r²SCAN run on Sc₅MoN₆ in P-1 finished: E_form = -1.91 eV atom⁻¹
r²SCAN run on CuZn2AlTe4 in I-42m finished: E_form = -0.50 eV atom⁻¹
r2SCAN+rVV10 run on Na₂Mg₅In₃ in I4/mmm finished: E_form = -0.12 eV atom⁻¹
r2SCAN+U run on MgFeSn₂O₆ in P1 finished: E_form = -2.06 eV atom⁻¹
r2SCAN+rVV10 run on CdSeO₃ in Pnma finished: E_form = -1.17 eV atom⁻¹; vs expt.: CdSeO3 (phase not stated): formation enthalpy = -139.1 kcal/mol (298 K)
r2SCAN+rVV10 run on Rb₂Te₂ in Pbam finished: E_form = -1.03 eV atom⁻¹
r2SCAN+rVV10 run on CaNi₂Ge₂ in I4/mmm finished: E_form = -0.57 eV atom⁻¹
r²SCAN run on NbW in Cmmm finished: E_form = -0.04 eV atom⁻¹
r²SCAN run on SmPdSn in Pnma finished: E_form = -0.99 eV atom⁻¹
r²SCAN run on Mg₂Pd₅Te in Pbam finished: E_form = -0.56 eV atom⁻¹
r²SCAN run on SrLu₂O₄ in Pnma finished: E_form = -3.63 eV atom⁻¹
r²SCAN run on Li₂MgIn₈ in P4/mmm finished: E_form = -0.15 eV atom⁻¹
r2SCAN+rVV10 run on HfTe₅ in Cmcm finished: E_form = -0.50 eV atom⁻¹
r²SCAN run on K₄SnO₄ in P-1 finished: E_form = -1.68 eV atom⁻¹
r²SCAN run on MgSO3 in R-3 finished: E_form = -2.02 eV atom⁻¹; vs expt.: MgSO3 (phase not stated): formation enthalpy = -1013 kJ/mol (298 K)
r²SCAN run on RbPd₃O₆ in C2/m finished: E_form = -0.73 eV atom⁻¹